A Hf atom (in C6H18HfMgN3O; bonded to O and 3 N) of the adsorbed product of the step Mg-O-H* + Hf(NMe2)4 → Mg-O-Hf(NMe2)3* + HNMe2 (earlier: MgCp2 binds at O-H and loses Cp as CpH, then H2O replaces the grafted group's Cp with OH, releasing CpH) on SiO2(101) (α-cristobalite, single SiOH: 4.9 nm⁻²) (surface coverage 0.61 nm⁻²) was studied in HSE06 ΔSCF on r2SCAN+rVV10 geometries (remark: not checked against measurements; the product may have lower forms; less sure for a transition metal in a compound), where its core-level Hf 4f7/2 binding-energy shift (relative to Hf bonded to 4 N in gaseous Hf(NMe2)4) equals 0.71 eV. A Hf atom (in C6H18HfN3; bonded to 3 N, and to 2 O of the surface) of the adsorbed product of the step O-H* + Hf(NMe2)4 → O-Hf(NMe2)3* + HNMe2 on OH-terminated amorphous HfO2 (6.7 OH nm⁻²) (surface coverage 0.84 nm⁻²) was studied in HSE06 ΔSCF on r2SCAN+rVV10 geometries (remark: its lab check passed, but had no case like this; one small patch, and a learned potential made the glass; the product may have lower forms; less sure for a transition metal in a compound), where its core-level Hf 4f7/2 binding-energy shift (relative to the substrate's own line) equals -0.52 eV. Within HSE06 ΔSCF on r2SCAN+rVV10 geometries, a Hf atom (bonded to 4 I, and to 2 Si of the surface) of intact adsorbed HfI4 on clean Si(100)-p(2×2) with buckled dimers (surface coverage 0.85 nm⁻²) (remark: not checked against measurements; less sure, as electrons probably drifted into a level that the hole pulls down; less sure for a transition metal in a compound) is found to have a core-level Hf 4f7/2 binding-energy shift (relative to Hf bonded to 4 I in gaseous HfI4) of -2.40 eV. A Hf atom (bonded to 4 Br, and to O of the surface) of intact adsorbed HfBr4 on fully oxygen-covered TiN(111), with the O adatoms extending the N sublattice and a third of them carrying H (surface coverage 1.08 nm⁻²) was studied in RPBE ΔSCF on r2SCAN+rVV10 geometries (remark: not checked against measurements; an idealized termination; less sure for a transition metal in a compound), where its core-level Hf 4f7/2 binding-energy shift (relative to Hf bonded to 4 Br in gaseous HfBr4, after adding the adsorbate-free surface's work function) equals -3.55 eV.